hexagonal GaN, copper incorporated on the gallium sublattice, charge 0, spin 1, about Cs symmetry, nucleus: Ga with 4 N at 1.94 to 1.96 Å, 3.18 Å from the atom with the most spin; PBEsol on HSE06 geometries (remark: the isotropic part lacks core polarization); Fermi contact term for ⁶⁹Ga -12.8 MHz; ⁶⁹Ga anisotropic hyperfine parameter b (A∥ = a + 2b) 1.83 MHz
zinc-blende GaAs (space group F-43m, #216), interstitial hydrogen atom complexed with a missing arsenic atom, charge -1, spin 1/2, about C1 symmetry, nucleus: Ga with 3 As at 2.48 to 2.50 Å and 1 H at 2.56 Å, with the most spin; DD-PBE0 on HSE06 geometries (remark: this charge is never the stable one; the isotropic part lacks core polarization); Fermi contact term for ⁶⁹Ga 2029 MHz; ⁶⁹Ga anisotropic hyperfine parameter b (A∥ = a + 2b) 61.5 MHz
InGaZnO4 (space group P2/m), vacancy of In next to a vacancy of O, Ga and Zn ordered in rows, charge 0, spin 1/2, on the In site with 6 O at a mean 2.19 Å and the O site with 3 In and 1 Zn at a mean 2.12 Å, about Cs symmetry, nucleus: Ga with 5 O at 1.87 to 2.16 Å, 3.71 Å from the atom with the most spin, mean of 2 alike; PBEsol on HSE06 geometries (remark: the isotropic part lacks core polarization); Fermi contact term for ⁶⁹Ga -8.83 MHz; ⁶⁹Ga anisotropic hyperfine parameter b (A∥ = a + 2b) 0.22 MHz
β-Ga2O3, missing oxygen atom complexed with magnesium incorporated on the gallium sublattice, charge 0, spin 1/2, on the O site with 3 Ga at a mean 1.91 Å and the Ga site with 6 O at a mean 2.00 Å, about C1 symmetry, nucleus: Ga with 5 O at 1.91 to 1.98 Å, 3.52 Å from the atom with the most spin; r2SCAN on HSE06 geometries (remark: this charge is never the stable one; the isotropic part lacks core polarization; in a test radical the isotropic part was over 25% off the all-electron value); Fermi contact term for ⁶⁹Ga 91.7 MHz; ⁶⁹Ga anisotropic hyperfine parameter b (A∥ = a + 2b) 7.10 MHz